Computed values

Formula, Space group, Case, Method, Remark, Result
WGeSi, -, "(100)-oriented film, about 8 Å thick, with Pt for the outermost Ge", DFT-PBE, -, DOS near EF (about ±0.2 eV) 0.707 states/eV per atom
Si2CGe(11-20) slab, R3m, 3.4 Å film, DFT-PBE, -, calculated energy band gap 0.59 eV
GeSnSi2O8, P3, -, DFT-PBE, -, electron band mass 0.58 m_e
ZrO2 (zirconia), -, "(100)-oriented film, about 7 Å thick, with Se for the outermost O", DFT-PBE, -, EA 5.19 eV
alpha-platinum dioxide, P-3m1, "nanosheet, 4 layers", r2SCAN+D3(BJ), -, cleavage energy 0.50 J/m2
Ti2Si3C5, R3m, -, DFT-PBEsol, -, lattice parameter a 3.162 Å; unit cell dimension c 39.25 Å
BiSbSeTe2, C2/m, "sheet, 1 layer", PBE+D3(BJ), -, cleavage energy 0.43 J/m2
rhombohedral antimony, -, "point defect V_Sb (q = 0), 32-atom cell", DFT-PBE, -, DOS near EF (about ±0.4 eV) 0.330 states/eV per atom
RuMo2IrSi8, Cmmm, -, DFT-PBEsol, -, E_f -0.30 eV per atom
TiAs2 (titanium diarsenide), Pnnm, "(010)-oriented surface, 3.3 Å film", DFT-r2SCAN, -, work function 4.26 eV
GaAlPSb(11-20) slab, R3m, 8.2 Å film, DFT-PBEsol, -, EA 4.18 eV
hexagonal germanium dioxide, -, "point defect Bi_Ge, 11.1% Bi", DFT-PBEsol, -, net spin magnetisation per cell 1 μB; largest single-site spin moment (m_max) 0.188 μB
Heusler MnCo2Si(110) slab, -, 3.9 Å film, DFT-PBE, -, DOS near EF (about ±0.2 eV) 0.871 states/eV per atom; spin polarization near EF 11.51 %; largest single-site spin moment (m_max) 3.173 μB
wurtzite AlAs, P63mc, "Ge substituting for Al, 1 in 24", DFT-r2SCAN, doubtful, net spin magnetisation per cell 0.500 μB; largest single-site spin moment (m_max) 0.065 μB
La-Li-Ag compound La2LiAg3, R-3m, -, PET-OMAD-S (machine-learned potential), -, bulk modulus B0 54 GPa
ordered AlAs0.75P0.25, P-43m, -, GFN1-xTB (tight binding), -, bulk modulus B0 68 GPa
Mo-Pt-Al compound Mo6PtAl, Pm-3, -, DFT-PBE, -, lattice parameter a 4.984 Å
Sn3PbGe4Si4, P1, -, PET-MAD-S 1.6 (machine-learned potential), -, E_f 0.13 eV per atom
cesium silver gold oxide Cs2AgAuO2, Fmmm, -, r2SCAN+rVV10, -, cell volume per atom 26.1 Å³/atom
titanium niobium carbide TiNbC2, R-3m, "(11-20)-oriented surface, 4.6 Å film", PET-OMAD-S (machine-learned potential), -, γ_surf 3.78 J/m2
SnGeCSi5, Cm, -, DFT-PBEsol, doubtful: the cell and its end members may not have kept one structure, enthalpy of mixing ΔH_mix from the Cm end members SnGe2Si5 and SnC2Si5 139.6 meV/atom
gold thallium selenide AuTlSe2, I-4m2, "(100)-oriented surface, 9.1 Å film", DFT (LDA), -, calculated energy band gap 0.00 eV
MgZnGe2O6, R3, -, DFT-PBEsol, -, lattice parameter a 4.971 Å; unit cell dimension c 13.83 Å
Al3Ga3As2P4, Cm, -, DFT-PBEsol, -, mass density 3.697 g/cm3; ⟨dNN⟩ 2.376 Å; lattice parameter a 17.01 Å; lattice constant b 3.911 Å; unit cell dimension c 7.822 Å; β angle of the conventional unit cell 103.3 degrees